DFT results

formula	space group	case	method	remark	result	experimental value
Al-doped 4H-SiC (10^20.1 cm⁻³) grown at 1800 °C with an anion share of 0.8	-	-	VASP (PBEsol)	-	log10 of the holes per cm³ 19.57; log10 of the compensating charge per cm³ 15.99; supersaturation -0.204 eV	-
Tl₂O (thallous oxide)	R-3m, no. 166	(0001) face	r2SCAN+rVV10	-	surface energy 0.2 J/m²	-
SiO2: α-quartz with 2 N and 1 O added, structure c78e56	-	-	our DFT code (PBEsol)	-	energy from the start -9.54 eV	-
nitrogen-doped Cu₂O with a dopant concentration of 10^15.1 cm⁻³, grown at 700 °C and anion share 0	-	-	our DFT code (r2SCAN)	in holes, at the solubility limit	log10 of the doping limit per cm³ 19.39	-
(100)-oriented ZnRhY surface	Pnma, no. 62	-	r2SCAN+rVV10	-	surface energy 1.6 J/m²	-
GaZnLi₃S₄	Pc, no. 7	element: Li, temperature: 600, vacancies: 2	PET-MAD, by classical dynamics	-	log10 of Li's tracer diffusion coefficient (or its upper limit) at 600 K with 2% of its sites empty, in dynamics under a universal potential -5.52 cm²/s; log10 of Li's ionic conductivity (or its upper limit) at 600 K with 2% of its sites empty, in dynamics under a universal potential -0.50 S/cm; activation energy of Li's diffusion with 2% of its sites empty, in dynamics under a universal potential 0.29 eV	-
⅓ Br + ⅓ F + ⅓ N on Ge(111) at −2% strain	-	-	our DFT code (LDA)	-	grafting energy 0.623 eV per site; ionisation potential 5.76 eV; electron affinity 5.76 eV	-
PbI₂ (lead(II) iodide)	Fm-3m, no. 225	-	HSE	-	computed least direct gap 2.75 eV	PbI2 (hexagonal, P-3m1): band gap 2.32 eV (298 K)
Cs3GaSe3	P21/c	-	r2SCAN+rVV10	-	energy of formation -1.3 eV per atom	-
Al₂Ag₂Ba	I4/mmm, no. 139	-	GGA-PBE	-	energy of formation -0.2 eV per atom	-
Ca6GaBiO2	Fm-3m	(110) surface	r²SCAN	-	work function 2.1 eV	-
SrCaBe4As4	P-3m1	-	r2SCAN+rVV10	-	computed band gap 0.8 eV	-
In₂Te₃ (diindium tritelluride)	Cc, no. 9	antimony at the tellurium position	r2SCAN, against HSE06's band edges	-	defect's donor level, below the conduction-band bottom 1.12 eV; dopant's acceptor level above the valence-band top 0.35 eV; defect's deepest level, from the nearer band edge 0.35 eV	-
(100)-oriented NdSBr surface	P2₁/c, no. 14	-	the study of adsorption in HSE06+D4 (starting from PBEsol's structures)	-	adsorption energy of CO by HSE06+D4 -0.48 eV	-
Al₂SeS₂	I4₁md, no. 109	-	r2SCAN+rVV10	-	net moment 0.0 μB per atom	-
MgO: MgO with 1 B and 1 N added, and 2 Mg and 1 O removed, in charge state −2, structure 1ee84b	-	-	our DFT code (PBEsol)	-	energy from the start -0.41 eV	-